ZrTi3Si4 (Pm)
functional: DFT (PBE)
a-axis lattice constant: 5.099 angstrom
lattice constant b: 3.689 angstrom
c: 6.675 angstrom
theoretical density: 4.592 g/cm³
⟨dNN⟩: 2.520 angstrom
conventional-cell β: 90.59 degrees

PdAg5Sn2 (Pmm2, orthorhombic), +3% biaxial strain in the (100) plane
functional: DFT (PBE)
a-axis lattice constant: 4.660 angstrom
lattice constant b: 6.149 angstrom
c: 5.427 angstrom
theoretical density: 9.433 g/cm³
⟨dNN⟩: 2.887 angstrom
shortest Pd–neighbor distance in the first coordination shell: 2.813 angstrom

Ge2SiN4 (P2_1/m, monoclinic), +3% uniaxial strain along [001]
functional: DFT (PBE)
a-axis lattice constant: 7.927 angstrom
lattice constant b: 3.039 angstrom
c: 8.215 angstrom
theoretical density: 4.479 g/cm³
⟨dNN⟩: 1.795 angstrom
shortest Ge–neighbor distance in the first coordination shell: 1.841 angstrom

Nb2WMoSe8 (Pmm2)
functional: r²SCAN+D3(BJ)
a-axis lattice constant: 3.378 angstrom
lattice constant b: 12.87 angstrom
c: 5.855 angstrom
theoretical density: 7.160 g/cm³
⟨dNN⟩: 2.544 angstrom
shortest Se–neighbor distance in the first coordination shell: 2.525 angstrom